Calculated properties

hydrogen–rhodium neutral-atom pair in isolation, lowest electronic state found; scalar-relativistic r2SCAN; HOMO level at 0.05 Å separation: -3.74 eV; HOMO level at 0.07 Å separation: -3.57 eV; HOMO level at 0.1 Å separation: -3.44 eV; HOMO level at 0.125 Å separation: -3.44 eV; HOMO level at 0.15 Å separation: -3.46 eV; HOMO level at 0.2 Å separation: -3.48 eV
helium–silicon neutral-atom pair in isolation, lowest electronic state found; scalar-relativistic r2SCAN; HOMO level at 0.05 Å separation: -7.25 eV; HOMO level at 0.07 Å separation: -7.56 eV; HOMO level at 0.1 Å separation: -7.60 eV; HOMO level at 0.125 Å separation: -7.43 eV; HOMO level at 0.15 Å separation: -7.24 eV; HOMO level at 0.2 Å separation: -6.98 eV
lithium–tungsten neutral-atom pair in isolation, lowest electronic state found; scalar-relativistic r2SCAN; HOMO level at 0.125 Å separation: -5.23 eV; HOMO level at 0.15 Å separation: -5.18 eV; HOMO level at 0.2 Å separation: -5.16 eV; HOMO level at 0.25 Å separation: -5.20 eV; HOMO level at 0.3 Å separation: -5.19 eV; HOMO level at 0.35 Å separation: -4.88 eV
technetium–osmium neutral-atom pair in isolation, lowest electronic state found; scalar-relativistic r2SCAN; HOMO level at 1.4 Å separation: -3.85 eV; HOMO level at 1.5 Å separation: -3.91 eV; HOMO level at 1.6 Å separation: -3.99 eV; HOMO level at 1.8 Å separation: -4.19 eV; HOMO level at 2 Å separation: -4.36 eV
neon–manganese neutral-atom pair in isolation, lowest electronic state found; scalar-relativistic r2SCAN; HOMO level at 0.9 Å separation: -4.27 eV; HOMO level at 1 Å separation: -4.16 eV; HOMO level at 1.1 Å separation: -3.43 eV; HOMO level at 1.2 Å separation: -3.01 eV; HOMO level at 1.3 Å separation: -2.74 eV; HOMO level at 1.4 Å separation: -3.82 eV
an isolated pair of neutral Na and Cr atoms, lowest electronic state found; scalar-relativistic r2SCAN; HOMO level at 0.15 Å separation: -5.74 eV; HOMO level at 0.2 Å separation: -5.35 eV; HOMO level at 0.25 Å separation: -4.79 eV; HOMO level at 0.3 Å separation: -4.47 eV; HOMO level at 0.35 Å separation: -4.40 eV; HOMO level at 0.4 Å separation: -3.86 eV
zirconium–xenon neutral-atom pair in isolation, lowest electronic state found; scalar-relativistic r2SCAN; HOMO level at 0.35 Å separation: -4.82 eV; HOMO level at 0.4 Å separation: -4.38 eV; HOMO level at 0.45 Å separation: -4.43 eV; HOMO level at 0.5 Å separation: -3.92 eV; HOMO level at 0.6 Å separation: -2.94 eV; HOMO level at 0.7 Å separation: -3.52 eV
helium–beryllium neutral-atom pair in isolation, lowest electronic state found; scalar-relativistic r2SCAN; HOMO level at 0.05 Å separation: -6.77 eV; HOMO level at 0.07 Å separation: -6.86 eV; HOMO level at 0.1 Å separation: -6.95 eV; HOMO level at 0.125 Å separation: -6.93 eV; HOMO level at 0.15 Å separation: -7.57 eV; HOMO level at 0.2 Å separation: -7.64 eV
an isolated pair of neutral O and Ti atoms, lowest electronic state found; scalar-relativistic r2SCAN; HOMO level at 0.4 Å separation: -1.30 eV; HOMO level at 0.45 Å separation: -3.10 eV; HOMO level at 0.5 Å separation: -3.10 eV; HOMO level at 0.6 Å separation: -2.96 eV; HOMO level at 0.7 Å separation: -2.79 eV; HOMO level at 0.8 Å separation: -2.76 eV
an isolated pair of neutral B and K atoms, lowest electronic state found; scalar-relativistic r2SCAN; HOMO level at 0.7 Å separation: -4.84 eV; HOMO level at 0.8 Å separation: -4.76 eV; HOMO level at 0.9 Å separation: -4.56 eV; HOMO level at 1 Å separation: -4.53 eV; HOMO level at 1.1 Å separation: -4.31 eV; HOMO level at 1.2 Å separation: -4.16 eV
an isolated pair of neutral Na and La atoms, lowest electronic state found; scalar-relativistic r2SCAN; HOMO level at 0.2 Å separation: -2.50 eV; HOMO level at 0.25 Å separation: -2.46 eV; HOMO level at 0.3 Å separation: -2.33 eV; HOMO level at 0.35 Å separation: -2.50 eV; HOMO level at 0.4 Å separation: -2.72 eV; HOMO level at 0.45 Å separation: -2.79 eV
iron–strontium neutral-atom pair in isolation, lowest electronic state found; scalar-relativistic r2SCAN; HOMO level at 0.6 Å separation: -3.12 eV; HOMO level at 0.7 Å separation: -2.81 eV; HOMO level at 0.8 Å separation: -2.98 eV; HOMO level at 0.9 Å separation: -4.69 eV; HOMO level at 1 Å separation: -5.76 eV; HOMO level at 1.1 Å separation: -4.71 eV
beryllium–carbon neutral-atom pair in isolation, lowest electronic state found; scalar-relativistic r2SCAN; HOMO level at 1.2 Å separation: -4.70 eV; HOMO level at 1.3 Å separation: -4.73 eV; HOMO level at 1.4 Å separation: -4.83 eV
an isolated pair of neutral Ne and Br atoms, lowest electronic state found; scalar-relativistic r2SCAN; HOMO level at 2.8 Å separation: -7.69 eV
an isolated pair of neutral Se and Xe atoms, lowest electronic state found; scalar-relativistic r2SCAN; HOMO level at 1.3 Å separation: -4.51 eV; HOMO level at 1.4 Å separation: -4.63 eV; HOMO level at 1.5 Å separation: -4.75 eV; HOMO level at 1.6 Å separation: -4.87 eV; HOMO level at 1.8 Å separation: -5.08 eV; HOMO level at 2 Å separation: -5.22 eV
an isolated pair of neutral H and Co atoms, lowest electronic state found; scalar-relativistic r2SCAN; HOMO level at 1.2 Å separation: -4.84 eV